harmonic transition-state theory on RPBE//rev-vdW-DF2 predicts that the Mo(CH2CHCH2) + O → Mo(CH2CHCH) + OH reaction with all species adsorbed on Mo(110) has a log10 of the forward rate constant in s⁻¹ at 200 °C, per site at unit coverages of 0.3, a log10 of the forward rate constant in s⁻¹ at 300 °C, per site at unit coverages of 2.6, a log10 of the forward rate constant in s⁻¹ at 400 °C, per site at unit coverages of 4.1 and a log10 k_b (s⁻¹ per site, unit coverages) at 300 °C of 9.9.

harmonic transition-state theory on rev-vdW-DF2 predicts that the reaction CH3NCH* + O* → CH3NC* + OH* on Ru(0001) (remark: this method missed its lab check on barriers) has a log10 of the forward rate constant in s⁻¹ at 200 °C, per site at unit coverages of -4.4, a log10 of the forward rate constant in s⁻¹ at 300 °C, per site at unit coverages of -1.1, a log10 of the forward rate constant in s⁻¹ at 400 °C, per site at unit coverages of 1.2 and a log10 k_b (s⁻¹ per site, unit coverages) at 300 °C of 4.4.

harmonic transition-state theory on rev-vdW-DF2 gives the dissociation of cyclo[CH(O)CHCH2CH2CHCH]* into chd* and O* on the Rh(211) surface (chd: 1,3-cyclohexadiene) (remark: this method missed its lab check on barriers) a log10(k_1/s⁻¹), forward step, T = 200 °C of 8.4, a log10(k_1/s⁻¹), forward step, T = 300 °C of 9.2, a log10(k_1/s⁻¹), forward step, T = 400 °C of 9.8 and a log10 k_b (s⁻¹ per site, unit coverages) at 300 °C of -4.0.